Within r²SCAN+rVV10, a C atom (in a molecule with no bond to the surface; bonded to 2 H, C and P) of intact adsorbed BuPO3H2 on (101) surface of α-cristobalite SiO2 bearing 2.4 trimethylsiloxy and 2.4 OH groups per square nanometer (coverage 0.61 per nm²) (remark: one of several forms of this termination) is found to have a r(C-H) of 1.09 angstrom, a C-C bond distance of 1.53 angstrom, a r(C-P) of 1.79 angstrom and a perpendicular height above the outermost heavy atom of the adsorbate-free substrate of 0.8 angstrom. A C atom (bonded to H and 2 C, and to Ru of the surface; one of 4 alike) of intact adsorbed phenol on clean RuAl(110) slab (coverage 1.00 per nm²) was studied in r²SCAN+rVV10, where its r(C-H) equals 1.08 angstrom, its shortest C–C bond length equals 1.44 angstrom, its largest bonded C–C distance equals 1.46 angstrom, its distance from adsorbate C to the bonded surface Ru atom equals 2.20 angstrom and its perpendicular height above the outermost heavy atom of the adsorbate-free substrate equals 2.2 angstrom. Within r²SCAN+rVV10, a C atom (bonded to 2 H, O and C) of intact adsorbed SiMe3(OEt) on hydroxylated (-111) surface of monoclinic ZrO2 with 4.5 bridging OH groups per nm² (coverage 0.75 per nm²) (remark: a bond of the surface opens) is found to have a r(C-H) of 1.09 angstrom, a r(C-O) of 1.46 angstrom, a C-C bond distance of 1.51 angstrom and a perpendicular height above the outermost heavy atom of the adsorbate-free substrate of 1.9 angstrom. A C atom (in C4H12N2Si; bonded to 2 H and N) of the adsorbed product of the step N-SiH(NMe2)2* + H → N-SiH(NMe2)(NMeCH2)* + H2 (earlier: SiH(NMe2)3 binds at N-H and loses NMe2 as HNMe2) on β-Si3N4(0001) with 6.0 NH2 and 6.0 NH per nm² (coverage 0.67 per nm²) was studied in r²SCAN+rVV10 (remark: the product may have lower forms), where its r(C-H) equals 1.08 angstrom, its r(C-N) equals 1.38 angstrom and its perpendicular height above the outermost heavy atom of the adsorbate-free substrate equals 2.8 angstrom. A C atom (in C7H20NSi, which has no bond to the surface; bonded to 3 H and C; 4.3 Å above the adsorbate-free surface's top heavy atom) of reacted SiMe3(NEt2) (turned into C7H20NSi (with H from the slab, with no bond to the surface)) on hydroxylated anatase TiO2(001) surface (4.7 terminal OH/nm²) (coverage 0.78 per nm²) was studied in r²SCAN+rVV10 (remark: the real surface's full reconstruction is left out; other products may be lower), where its r(C-H) equals 1.09 angstrom and its C-C bond distance equals 1.51 angstrom. A C atom (in C2H5S; bonded to 3 H and C) of reacted EtSH (split into C2H5S (on Zn) and H2O (with OH from the slab, with no bond to the surface)) on wurtzite ZnO(10-10) hydroxylated to 3.0 terminal and 3.0 bridging OH plus 3.0 adsorbed H2O per nm² (coverage 0.75 per nm²) was studied in r²SCAN+rVV10 (remark: other products may be lower), where its r(C-H) equals 1.09 angstrom, its C-C bond distance equals 1.52 angstrom and its perpendicular height above the outermost heavy atom of the adsorbate-free substrate equals 1.6 angstrom. Within r²SCAN+rVV10, a C atom (in a molecule with no bond to the surface; bonded to H, 2 C and Ru; one of 5 alike) of intact adsorbed (2,4-dimethylpentadienyl)(ethylcyclopentadienyl)ruthenium on a-Al2O3 (7.2 OH/nm²) (coverage 0.90 per nm²) (remark: one small patch, and a learned potential made the glass; the surface is metastable, as it has a lower form) is found to have a r(C-H) of 1.08 angstrom, a C-C bond distance of 1.43 angstrom, a r(C-Ru) of 2.20 angstrom and a perpendicular height above the outermost heavy atom of the adsorbate-free substrate of 2.9 angstrom. A C atom (bonded to H and 2 C; one of 3 alike) of intact adsorbed pyridine on aminated monoclinic HfO2(001) slab with 3.8 NH2 and 3.8 OH per nm², both in bridge sites (coverage 0.95 per nm²) was studied in r²SCAN+rVV10 (remark: the surface is metastable, as it has a lower form), where its r(C-H) equals 1.08 angstrom, its C-C bond distance equals 1.39 angstrom and its perpendicular height above the outermost heavy atom of the adsorbate-free substrate equals 3.5 angstrom.